## MgPb3Sn2Te6 [No. 12]
optB86b-vdW results
remark: doubtful: it includes the strain energy of another functional's geometry
energy of formation: -0.4 eV/atom